Computed values

Q: What does r2SCAN+rVV10 give for polar orthorhombic HfO₂ (space group Pca2_1) with 3.12% of the cations replaced by Ca and 6.25% by Nb (zero stress, single Hf₂₉Nb₂CaO₆₄ SQS cell, homogeneous polarization switching with polar and spacer layers interchanged) (remark: another path to the same state is lower)?
A: The V‡ per cation site is 35.28 Å^3 and the calculated band gap (at the transition state) is 3.95 eV.

Task: estimate the GGA-PBEsol result for C migration by the interstitial mechanism in cubic BAs (F-43m) (path: the lowest for long-range travel, charge -2) (remark: an unconfirmed saddle; not checked against measurements).
Answer: migration energy 1.43 eV, ΔV_m (> 0 if the migration barrier rises under compression) 0.2 Å^3, lowest slope of migration energy vs. tensile biaxial strain in the (001) plane among hop orientations -49 meV/%, highest slope of migration energy vs. tensile biaxial strain in the (001) plane among hop orientations 91 meV/%, lowest (signed) strain coefficient of the migration energy among orientations, under uniaxial tension along [110] -60 meV/% and max. dE_m/dε over orientations (uniaxial stress ∥ [110], tensile ε > 0) 123 meV/%

Task: estimate the HSE result for an N atom (bonded to 1 Si at 1.80 Å and 3 Ga at 2.00 to 2.02 Å; 3.3 Å from the defect's centre; 0.5 Å into the Al0.25Ga0.75N from the interface at the N face (000-1) of Al0.25Ga0.75N) at an N dangling bond (backed by two Al and one Ga) with O in place of the N (charge 0; 1.0 Å into the Al0.25Ga0.75N from the interface at the N face (000-1) of Al0.25Ga0.75N) in a stack of SiO₂/Al₀.₂₅Ga₀.₇₅N (polar faces) (remark: one small model of the interface).
Answer: IAO atomic charge of nitrogen in the electronic ground state -0.90 e

Q: What does rev-vdW-DF2 give for the band of the Si-O stretch of OH bonded to Si (mixed with the bend of OH bonded to Si; motion of the slab's own bonds; the lower in wavenumber of 2 such; 2 modes per cell) at the reacting site before the step O-SiMe3* + SiH2(NEt2)2 → O-SiH2(NEt2)* + SiMe3(NEt2) (earlier: SiMe3(NMe2) binds at O-H and loses NMe2 as HNMe2) on α-cristobalite SiO2(101) with 4.9 single silanols per nm² (1.6 nm² cell)?
A: The avg. bond length (stretching bonds) is 1.645 angstrom.